Simulation summary

| Formula | Space group | System | Theory | Remark | Result |
|---|---|---|---|---|---|
| 2H-WS2 (space group P63/mmc) with N replacing 2.08% of the S atoms (7.7×10²⁰ cm⁻³) | - | bulk layered host at its undoped r2SCAN+rVV10 lattice constants, regularly spaced neutral dopants, without spin-orbit effects | LAK on r2SCAN+rVV10 geometries | the same calculation in HSE06 missed its lab check; the mass is rough, as the band is strongly mixed | optical effective mass of the valence-band holes 0.863 m₀; Drude plasma frequency 1.11 eV |
| reaction cyclo[CH(SiH3)CHCHCHCH]* → (Cp)* + SiH3* on Si/Ti-terminated C54-TiSi2(131) (axes a < b < c) | - | - | optB88-vdW//rev-vdW-DF2 | not checked against measurements | reaction energy E_rxn, non-interacting separate adsorbates -1.29 eV |
| an antiparallel bilayer of HfSe2 in AbC AcB stacking | - | at -4% biaxial strain, sites lettered from the bottom, anions in capitals | rev-vdW-DF2 | not checked against measurements; rough, as the gap is nearly or fully closed | energy of the valence band top measured from the vacuum level above -5.166 eV; E_CBM w.r.t. the vacuum above the top surface -5.298 eV |
| Si(100)-(2×1), with one Cl on each dimer atom | - | etch step (*Si)2(*SiCl)SiCl + HCl(g) → (*Si)2SiCl2 + *SiHCl (HCl breaking the Si-Si dimer bond; biaxially strained by +2%), 1.23 nm² cell | r2SCAN+rVV10 | - | outward dipole moment of the cell at the TS relative to the unreacted surface -0.13 e Å; Hirshfeld atomic charge q(Cl) of the reacting atom at the TS -0.19 e; Hirshfeld atomic charge q(H) of the reacting atom at the TS -0.04 e; outward supercell dipole with surface-bound products minus that of the starting surface 0.01 e Å |
| lanthanum-doped Hf0.5Zr0.5O2 in the polar Pca2_1 phase, La on 12.5% of cation sites with compensating V_O on 3.12% of O sites | - | (001) growth plane, 0% biaxial strain, disorder represented by a single quasi-random Hf14Zr14La4O62 supercell | LDA | not checked against measurements; the polar phase is strongly distorted | one third of the trace of the static dielectric tensor at fixed strain 28.8; static dielectric constant normal to the film at fixed strain 35.5; average high-frequency dielectric constant ε_∞ 5.23; static k value along the long a-axis at fixed strain 23.2; strain-clamped static dielectric constant ε_bb 27.7; static k value along the polar c axis at fixed strain 35.5 |
| (0001) surface of β-Si3N4 terminated by NH2 (6.0 nm⁻²) and NH (6.0 nm⁻²) | - | etch step (*N)2GeF2 + HF(g) + H2O(g) → (*N)GeF3···*NH + H2O(g) (HF adding across the Ge-N back bond, with H2O as the proton's relay; once the site has reacted with 1 HF; Ge in place of the reacting Si atom; the site also has a dative bond to *NH2), periodic slab with a lateral area of 1.50 nm² | HSE06-D3(BJ)//r2SCAN+rVV10 | - | slab LUMO energy vs. vacuum after reaction, with any gas-phase product removed -0.87 eV |
| C_i at the asymmetric 70° GB (10 -6 -4 1)/(8 -6 -2 -9), hcp Ru | - | MLFF-screened site, rank 69 out of 94 counting from the most stable, areal solute concentration 0.99 atoms/nm² | RPBE | not checked against measurements | segregation energy, E_seg = E(segregated) − E(most stable site in bulk Ru) -0.02 eV |
| amorphous SiO2 with 4.1×10¹⁴ OH/cm² | - | reaction [C4H9O3P]H* + Hf(MeCp)2Me(OMe) → [C4H9O3P]Hf(MeCp)2(OMe)* + CH4 (Hf(MeCp)2Me(OMe) = methoxo(methyl)bis(methylcyclopentadienyl)hafnium) at a full inhibitor layer of butylphosphonic acid (bound by BuPO3H2 + OH* → PC4H10O3* + H2O; 3.4 per nm²), less one molecule per cell,, lateral cell area: 1.45 nm² | optB88-vdW//r2SCAN+rVV10 | not checked against measurements; from a constrained structure, not a true saddle; one patch of a glass that a learned potential made; the slab has a lower form; the true top may be higher | E_TS relative to the separated reactants -0.60 eV; barrier height measured from the adsorbed state 0.68 eV |
| SiF3CH3 adsorbed on Ru/Si-terminated CsCl-type RuSi(110) | - | - | rev-vdW-DF2 | - | C-H bond length of the adsorbed species 1.10 Å; C-Si bond length of the adsorbed species 1.83 Å; longest intra-adsorbate Si-F bond length 1.60 Å |
| HfZrO4 | Pc, monoclinic | lanthanum replacing zirconium, polar orthorhombic phase, Hf and Zr in alternate (001) planes, charge +1, spin 1, about C1 symmetry, nucleus: O with 2 Zr at 2.15 to 2.22 Å, 1 Hf at 2.23 Å and 1 O at 2.31 Å, with the most spin | r2SCAN on HSE06 geometries | a lower, rearranged state exists; the defect's images may have set the spin's place | ¹⁷O quadrupolar coupling constant C_Q -8.12 MHz; ∫(ρ↑ − ρ↓) dV over the atom's Voronoi cell 0.538 electrons |
| amorphous HfO2 with 6.7 OH per nm² | - | reaction O-H* + Ru(PhEt)(Et-chd) → O-Ru(Et-chd)(PhEt·H)* (Ru(PhEt)(Et-chd) = (1-ethyl-1,4-cyclohexadiene)(ethylbenzene)ruthenium), 1.19 nm² cell | r2SCAN+rVV10 | not checked against measurements; one patch of a glass that a learned potential made | reaction energy before product desorption, relative to the separated reactants, with the surface annealed -0.46 eV |
| amorphous In-Ga-Zn oxide (In:Ga:Zn = 1:1:4) | - | Ga atom (bonded to 4 O; 2.66 Å from the defect) at interstitial H (charge -1; as a hydroxyl; nearest metals Zn at 2.4 Å, Zn at 2.6 Å, Zn at 2.6 Å, Ga at 2.7 Å and In at 2.7 Å) | r²SCAN | not checked against measurements; a learned potential made the glass; the structure isn't a minimum in HSE06; it may ionize in a larger cell; metals trap two of the electrons, and in HSE06 such forms are almost never as stable as charge +1; without the cell's charged background, about 0.2 eV higher per unit of positive charge; with the core hole its sign may differ | Ga 1s BE shift (initial state only) vs. mean Ga BE of the defect-free film 0.32 eV; defect-induced initial-state shift in the Ga 1s binding energy of the same atom 0.15 eV |